Calculated properties

r2SCAN+rVV10 run on bare Cu(111) slab, bis(ethylcyclopentadienyl)ruthenium adsorbed on a full inhibitor layer of p-toluidine (bound by toluidine → C7H8N* + ½ H2; 4.0 per nm²), A = 1.48 nm² per cell finished: shortest distance from the molecule's C to an inhibitor's H = 2.45 Å, vertical position of the precursor's Ru atom relative to the topmost non-hydrogen atom of the unperturbed layer, positive above = 3.4 Å, net Bader charge of the adsorbed molecule = 0.00 e